DFT results

With HSE06 ΔSCF on r²SCAN+rVV10 geometries, we obtain for a Ga atom (in C4H10Ga; bonded to 2 C, and to 2 O of the surface) of reacted GaEt3 (split into C4H10Ga (on O) and C2H5 (on Ga)) on bare amorphous InGaZnO4 (coverage 0.86 per nm²) (remark: not checked against measurements; one small patch, and a learned potential made the glass; other products may be lower) a core-level Ga 2p3/2 binding-energy shift (relative to Ga bonded to 3 C in gaseous GaEt3) of -0.57 eV.
With HSE06 ΔSCF on r²SCAN+rVV10 geometries, we obtain for a surface Ga atom (bonded to 3 N and 2 F; 1.8 Å below the surface's top heavy atom; one of 3 alike) of GaN (0001) face with adsorbed fluorine (F/top-layer Ga atomic ratio = 0.75) (remark: its lab check passed, but had no case like this; the slab has an unscreened polarization field; the slab's own field lowers the top's lines by roughly 0.2 eV against the substrate's) a binding energy offset of the gallium 2p3/2 photoemission peak from the substrate's own peak of 0.78 eV.